1. amorphous InGaZnO_x (In/Ga/Zn molar ratio 5/1/3), In atom (with a share of the trapped electrons; neighbours O at 2.07, 2.22, 2.23, 2.36 and 2.42 Å; nearest metal In at 3.01 Å; 2.06 Å from the defect) at an O vacancy (charge 0; the missing O was bonded to 4 In; nearest metals In at 1.7 Å, In at 1.9 Å, In at 2.1 Å, In at 2.6 Å and Zn at 3.2 Å): LAK ΔSCF on r2SCAN geometries (remark: not checked against measurements; a learned potential made the glass; it may ionize in a larger cell) core-electron binding energy shift ΔCEBE of In 3d from the In mean in the defect-free film -0.28 eV
2. cubic Al [#225], in shear on (111) along [-1-12], other stresses relaxed: r²SCAN (remark: past the first instability in r2SCAN) relative change in shear-plane spacing at 17.5% shear strain 3.5 %, relative change in shear-plane spacing at 21% shear strain 5.1 %, relative change in shear-plane spacing at 22.6% shear strain 5.8 %, relative change in shear-plane spacing at 24.5% shear strain 6.7 %, relative change in shear-plane spacing at 28% shear strain 8.4 %
3. dissociative (e,2e) reaction of gas-phase NbH₂ leading to neutral NbH and the H⁺ ion: ωB97M-V//ωB97X-D3(BJ) (remark: not checked against measurements) thermodynamic threshold (T = 0 K) 16.20 eV
4. amorphous InGaZnO_x (In/Ga/Zn molar ratio 1/3/2), 36 Ga atoms, defect-free, quenched sample 4: r²SCAN (remark: not checked against measurements; a learned potential made the glass) site-to-site standard deviation of the initial-state gallium 1s core-level shift 0.24 eV, minimum minus mean Ga 1s binding energy in the initial-state approximation -0.57 eV, ΔBE_max(Ga 1s) (initial-state approximation, referenced to the site average) 0.70 eV
5. an extra Co atom in porous organosilicate glass (SiCOH) with two methyl groups to three Si, Fermi level at mid-gap: r²SCAN (remark: not checked against measurements; the glass is a bond-switching model; a higher charge may be more stable) charge state with the lowest formation energy 1 e
6. single W atom on freestanding pristine monolayer 1H-MoTe₂: r2SCAN+rVV10 (remark: this method missed its lab check) Eb at the lowest-energy site, relative to the free atom (positive = bound) 5.65 eV, transition-state energy relative to the isolated atom, for passage through the sheet -1.28 eV, energy relative to bulk W at its deepest site 2.71 eV, ΔETS for passing through the sheet (ref. bulk W) 7.08 eV
7. amorphous TiO2 with 4.1 OH per nm², reaction [C5H13O2Si]* + Ru(tmm)(CO)3 → [C5H13O2Si]Ru(tmm)(CO)2* + CO (Ru(tmm)(CO)3 = tricarbonyl(trimethylenemethane)ruthenium) at a full inhibitor layer of trimethoxy(propyl)silane (bound by Si(nPr)(OMe)3 + H* → SiC5H13O2* + CH4O; 2.0 per nm²), less one molecule per cell,, 1.46 nm² cell: optB88-vdW//r2SCAN+rVV10 (remark: not checked against measurements; one patch of a glass that a learned potential made) ΔETS (vs. separated reactants) 1.09 eV, ETS − EIS, with the adsorbed state as initial state (IS) 2.12 eV, ΔE_rxn (separated reactants → adsorbed products) 0.63 eV, ΔEr for non-interacting reactants going to non-interacting products 0.83 eV
8. (101) surface of α-cristobalite SiO₂ with 4.9 Q³ silanols/nm², band of the Si-O stretch of OH bonded to Si (mixed with the motion of the slab's own bonds; the lower in wavenumber of 2 such; one mode per cell) at the reacting site after the step O-H* + SiMe2(NMe2)2 → O-SiMe2(NMe2)* + HNMe2, 1.6 nm² cell: PBEsol (remark: the product may have lower forms) average bond length for the stretching mode 1.642 angstrom